Calculated properties

[PBE] C, N_C defect in a sheet, 1/32 substitution (remark: doubtful): work function = 3.41 eV
[r2SCAN] Ru2GeSi (P4/mmm), (110) surface, 4.2 Å film: work function = 4.77 eV
[PBEsol] BiKS2(110) slab (No. 123), t_film = 14.8 Å (remark: doubtful): work function = 4.32 eV
[PBEsol] AuPdSn8(010) slab (No. 21), t_film = 11.6 Å: work function = 4.09 eV
[RPBE] RhTaTe4, two-dimensional structure: work function = 4.38 eV
[r2SCAN] TiIrSi2 (P21/m), (010) surface, 8.0 Å film: work function = 4.87 eV
[LDA] NaZn2Ga2 (I4/mmm), (100) surface, 7.9 Å film: work function = 3.95 eV
[r²SCAN+rVV10] VWSi4 (Cmmm), (100) surface, 11.2 Å film: work function = 4.20 eV
[r2SCAN] orthorhombic PW(001) slab, t_film = 6.2 Å: work function = 4.94 eV
[LDA] NZr(10-10) slab (No. 194), t_film = 5.5 Å: work function = 3.67 eV; vs expt.: NZr (Fm-3m): work function = 3.9 eV
[PBEsol] Cu3Si, (100) slab, ≈7 Å thick, Cu → Au substitution at the outermost Cu sites: work function = 5.22 eV
[r2SCAN] BV, (001) slab, ≈9 Å thick, V → Ni substitution at the outermost V sites: work function = 5.27 eV
[PBEsol] rock-salt InN(110) slab (No. 225), t_film = 8.2 Å: work function = 4.56 eV
[PW91] SnBiSbTe4, I substituting for Te (next to 3 Bi and 3 Sn) in a sheet, 1 in 16: work function = 3.96 eV
[SCAN] SSeTa (No. 186), two-dimensional structure, layer count 2 (remark: doubtful): work function = 5.65 eV
[PBE+D3(BJ)] BiGa, (110) slab, ≈11 Å thick, Bi → As substitution at the outermost Bi sites: work function = 4.32 eV
[optB88-vdW] CoFe, (010) film, about 10 Å thick ({110} on the underlying cubic axes), with Ru for the outermost Fe: work function = 5.32 eV
[PBE] α′-Ag3In(111) slab, t_film = 4.8 Å: work function = 4.22 eV
[PBEsol] MoSn2(0001) slab (No. 180), t_film = 9.9 Å: work function = 4.25 eV
[PBEsol] ZrMoN2 (P-6m2), (11-20) surface, 8.8 Å film: work function = 3.84 eV
[PBEsol] LiYAlSi2 (Imm2), (100) surface, 4.0 Å film: work function = 3.45 eV
[PBEsol] BiLi(110) slab (No. 123), t_film = 7.1 Å (remark: doubtful): work function = 4.28 eV
[PBEsol] CCs2GeS(11-20) slab (No. 187), t_film = 5.3 Å: work function = 3.69 eV
[PBE] Al2Ni, (001) slab, film thickness ca. 12 Å, Miller indices {001} in the underlying tetragonal lattice, Sn substitution at the outermost Al positions: work function = 4.54 eV
[LDA] MgPdO2 (R-3m), (10-10) surface, 5.3 Å film: work function = 5.37 eV
[rev-vdW-DF2] NNbTa(11-20) slab (No. 156), t_film = 6.2 Å: work function = 3.93 eV
[PBE] Co3Ta, (0001) slab, ≈10 Å thick, Co → Ag substitution at the outermost Co sites: work function = 4.94 eV
[PBE] NbO, (110) film, about 8 Å thick, with Sb for the outermost Nb: work function = 3.57 eV
[PBE] Fe, (001) slab, with a thickness of about 14 Å (remark: doubtful): work function = 4.82 eV
[r2SCAN] Ge4MnNb, (100) slab, film thickness ca. 8 Å, Miller indices {001} in the underlying tetragonal lattice, Sn substitution at the outermost Ge positions (remark: doubtful): work function = 4.48 eV
[r2SCAN] ZrRuP (Pnma), (010) surface, 5.8 Å film: work function = 4.02 eV
[RPBE] ReSTe (F-43m), (001) surface, 15.3 Å film: work function = 4.60 eV